Compound & Symmetry & Case & Method & Remark & Result \\
\hline
cubic yttrium oxide & Ia$\bar{3}$, #206 & nearest-neighbor Ge$_\text{Y}$–N$_\text{O}$ pair, charge +3, spin 1/2, on the Y site with 6 O at a mean 2.28 Å, about C1 symmetry, nucleus: Ge with 4 O at 1.85 to 1.94 Å and 1 N at 1.90 Å, part of the defect, 1.9 Å from the atom with the most spin & DD-PBE0 on HSE06 geometries & the isotropic part lacks core polarization & ⁷³Ge Fermi contact hyperfine interaction 22.6 MHz; anisotropic ⁷³Ge hyperfine coupling constant b (A∥ = a + 2b) 0.54 MHz \\
Re (rhenium) & P6$_{3}$/mmc, #194 & Ta substituting for Re at the I2 intrinsic stacking fault on (0001) & PBEsol on r2SCAN geometries & not checked against measurements & segregation energy at the site closest to the fault plane (negative = bound) -0.434 eV \\
splitting of CHCHCCCHCHC* into co-products CCHCHCC* and C$_{2}$H$_{2}$* on the (100) face of iridium & - & - & RPBE//rev-vdW-DF2 & not checked against measurements & reaction energy with each species adsorbed separately -0.10 eV \\
initially bare TiN(100), then modified (N replaced by O: 2.8 per nm²) & - & recoil ejection of Ti from the surface, kick along the outward normal to the Ti atom, which has 3 Ti-N and 2 Ti-O bonds to the surface and lies 0.22 Å below the highest atom, 0.71 nm² cell at 0 K & r2SCAN molecular dynamics & not checked against measurements; the free atom's calculated spin isn't the real one's; from the kinematics of one elastic head-on hit from behind, so not a sputtering threshold & minimum He ion energy needed to transfer the threshold recoil energy 28.1 eV; minimum Ne ion energy needed to transfer the threshold recoil energy 9.60 eV; minimum Ar ion energy needed to transfer the threshold recoil energy 8.08 eV; minimum Kr ion energy needed to transfer the threshold recoil energy 8.65 eV; minimum Xe ion energy needed to transfer the threshold recoil energy 10.2 eV; incident e⁻ energy at the onset of ejection by direct momentum transfer 152 keV \\